Computed values

formula & symmetry & method & result \\
\hline
Rh$_6$Ga$_5$Al & Immm, #71 & DFT (r2SCAN) & avg. Im ε$_{inter}$ for λ from 800 to 2500 nm 17 \\
LiAgSnCl$_6$ & P-31c, #163 & r²SCAN shifted to the HSE06 gap & static index of refraction (electronic only) 1.90; high-frequency relative permittivity 3.59; real refractive index (589 nm) 1.96; birefringence in the long-wavelength limit 0.004; birefringence value (Δn) at λ = 589 nm 0.010; ν$_d$ 17 \\
CeAgBiS$_4$ & Imma, #74 & r²SCAN+rVV10 & linear pressure coefficient of E$_g$ 0.2 meV/GPa; calculated band-gap deformation potential dE_g/d ln V -0.01 eV; calculated direct-gap volume deformation potential a$_V$ -0.09 eV; bulk modulus (K) 59.6 GPa \\
NbGaSb & P4/nmm & DFT (r2SCAN) & shear modulus 84.6 GPa; Young modulus 207 GPa; Poisson's ratio 0.22; mass per unit volume 8.16 g/cm³; bulk modulus (K) 126 GPa; elastic anisotropy index Aᵁ 0.47 \\